Computed values

DFT (PBEsol) run on Mo4SSeTe6, neutral Mo vacancy (next to 2 Mo, 1 S and 5 Te) in a sheet, 24-atom cell finished: E_vac − EF = 4.82 eV
DFT (PBEsol) run on FeB-type titanium monosilicide(001) surface, 9.9-Å-thick slab finished: E_vac − EF = 4.14 eV
DFT-LDA run on ZrSnSe₂S₂ (P2/m), 2D sheet, layer count 1 (remark: doubtful) finished: E_vac − EF = 6.19 eV
WC run on Nb₂AsP(010) surface (Imm2), 5.1-Å-thick slab finished: E_vac − EF = 4.51 eV
DFT-LDA run on TiSnSe4 (C2/m), sheet, 2 layers finished: E_vac − EF = 5.93 eV
DFT (PBE) run on Na2La2Sb2O (Imm2), (100) surface, 7.0 Å film finished: E_vac − EF = 3.15 eV
DFT (PBE) run on β-tin silicon(110) surface, 8.5-Å-thick slab finished: E_vac − EF = 4.64 eV; vs experiment: Si (Fd-3m): work function = 4.7 eV (single crystal, (110) face, clean reconstructed surface)
DFT-LDA run on MoPt2-type VNi₂(110) surface, 8.1-Å-thick slab finished: E_vac − EF = 4.95 eV
RPBE run on L12 NbIr₃(111) surface, 9.1-Å-thick slab finished: E_vac − EF = 5.04 eV
r2SCAN+D3(BJ)-ATM run on Ru₂B₃(10-10) surface (P6₃/mmc), 10.0-Å-thick slab finished: E_vac − EF = 5.01 eV
DFT (PBE) run on CuAu-type MgIn(110) surface, 9.3-Å-thick slab finished: E_vac − EF = 3.91 eV
DFT (PBE) run on InGaTe₂(11-20) surface (R-3m), 6.4-Å-thick slab finished: E_vac − EF = 4.38 eV
r2SCAN meta-GGA run on Pt (platinum), (001) face, 9.9-Å-thick slab finished: E_vac − EF = 5.72 eV; vs experiment: Pt (fcc, Fm-3m): work function = 5.65 eV (polycrystal)
DFT (PBE) run on MoSiC₂(11-20) surface (P6₃mc), 4.7-Å-thick slab finished: E_vac − EF = 4.60 eV
DFT (PBEsol) run on Ti₅C₂N₃(100) surface (C2/m), 13.1-Å-thick slab finished: E_vac − EF = 3.84 eV
HSE06 hybrid DFT run on GeSb₂Se₄, neutral Ge-on-Sb antisite (site 2 of 2) in a sheet, supercell of 28 atoms (remark: doubtful) finished: E_vac − EF = 5.43 eV
r2SCAN meta-GGA run on Mg2Cu (Fddd), (010) surface, 4.5 Å film finished: E_vac − EF = 3.65 eV
DFT (PBE) run on IrPt₂(001) surface (Immm), 16.7-Å-thick slab finished: E_vac − EF = 5.34 eV
SCAN run on Ca₂Ag₇(001) surface (Cmcm), 7.1-Å-thick slab finished: E_vac − EF = 4.14 eV
DFT (PBEsol) run on TiAl (P-6m2), (11-20) surface, 5.7 Å film finished: E_vac − EF = 3.54 eV
DFT-LDA run on TiHfCN(110) surface (P4/mmm), 4.5-Å-thick slab finished: E_vac − EF = 3.03 eV
DFT (PBEsol) run on Zr₂Ti₂NbN₅(100) surface (C2/m), 4.5-Å-thick slab finished: E_vac − EF = 3.71 eV
DFT (PBE) run on CoCrSi₂(001) surface (P2₁), 4.6-Å-thick slab finished: E_vac − EF = 4.05 eV
DFT (PBEsol) run on CsCrS₂(11-20) surface (R-3m), 5.5-Å-thick slab finished: E_vac − EF = 2.75 eV